First-principles data

When monoclinic RhCu₂Al₆ in P2/m, No. 10 is calculated with PET-OMAD-S (machine-learned potential), the enthalpy of formation is -0.3 eV/atom. When AlB2N3 in P-6m2 is calculated with PBE+D3 (remark: doubtful: it includes the strain energy of another functional's geometry), the enthalpy of formation is -0.5 eV/atom. We ran MACE-MPA-0 (machine-learned potential) on monoclinic Ge₄S₂SeTe in C2/m, No. 12 and found that its enthalpy of formation is -0.2 eV/atom. When orthorhombic SrCaAsI in Pmm2, No. 25 is calculated with PBEsol+D3(BJ), the enthalpy of formation is -1.2 eV/atom. When tetragonal Cs₂PbMgBr₆ in P4/mmm, No. 123 is calculated with DFT-r2SCAN, the enthalpy of formation is -1.8 eV/atom. We ran AM05 on monoclinic YSc₄GaN₆ in Cm, No. 8 (remark: doubtful: it includes the strain energy of another functional's geometry) and found that its enthalpy of formation is -1.8 eV/atom. We ran DFT-PBEsol on NiCu in P-6m2 and found that its enthalpy of formation is 0.0 eV/atom. When Ti3PtPd2Ge3 in Amm2 is calculated with DFT-PBE, the enthalpy of formation is -0.7 eV/atom. We ran BLYP on cubic Lu₄PdCd in F-43m, No. 216 (remark: doubtful: it includes the strain energy of another functional's geometry) and found that its enthalpy of formation is -0.4 eV/atom. When rhombohedral BaCaF₂Cl₂ in R-3m, No. 166 is calculated with DFT-PBE, the enthalpy of formation is -2.9 eV/atom. When rhombohedral MgZnO₂ in R-3m, No. 166 is calculated with PW91, the enthalpy of formation is -2.2 eV/atom. When hexagonal Mn₃Sn in P6₃/mmc, No. 194 is calculated with PET-OMat-S (machine-learned potential), the enthalpy of formation is 0.1 eV/atom.